Simulation summary

ordered Ta0.5Nb0.5C [No. 187]
functional: r2SCAN
cell length a: 3.697 Å
length of lattice vector c: 4.430 Å
density: 9.431 g/cm³
mean nearest-neighbour (NN) spacing: 2.135 Å
min. internuclear distance: 2.135 Å

Cu4NH [No. 111], neutral nitrogen vacancy, (001)-oriented, in-plane biaxial strain of +1.2%, supercell size 24 atoms
functional: vdW-DF2
remark: doubtful: it relaxed to a cell whose proportions differ from the given one's by over 8%
calculated gap between the highest occupied and lowest unoccupied levels: 0.000 eV

HfZrCN [R3m], neutral N vacancy, 28-atom cell
functional: PBEsol
avg. 1NN radial relaxation around the defect (+ outward, − inward): 0.063 Å
maximum atomic displacement in the host lattice: 0.067 Å

SnHfO3 [No. 148], two-dimensional (2D) nanosheet, 1-layer
functional: BLYP
ionisation energy: 5.34 eV

K2NaLiTa4O12 [No. 38]
functional: PBE
remark: doubtful: it includes the strain energy of another functional's geometry
ΔEf: -2.79 eV per atom

HfNiSi2(100) surface [No. 31], d_slab = 5.7 Å
functional: vdW-DF
remark: doubtful: it includes the strain energy of another functional's geometry
specific surface energy: 1.19 J m-2

FeNiSi4(11-20) surface [No. 166], d_slab = 5.7 Å
functional: LDA
remark: doubtful
mean density of states in a window of roughly ±0.2 eV centred on EF: 0.494 states/eV per atom

Ga4AlP2As3(11-20) surface [No. 160], d_slab = 3.9 Å
functional: PBEsol
calculated minimum direct band gap: 1.850 eV

Hf3As2S3(10-10) surface [No. 189], d_slab = 6.2 Å
functional: r2SCAN
ionisation energy: 3.60 eV

CoNiSi4 [No. 123]
functional: PBEsol
cell length a: 3.774 Å
length of lattice vector c: 5.324 Å

RuTe2 [Pa-3], (001) surface, 12.9 Å film
functional: PBEsol
EA: 4.60 eV

B11 TiCu(001) surface, d_slab = 5.8 Å
functional: PBEsol
mean nearest-neighbour (NN) spacing: 2.556 Å
film thickness t from the outermost nuclear positions: 4.077 Å
min. internuclear distance: 2.517 Å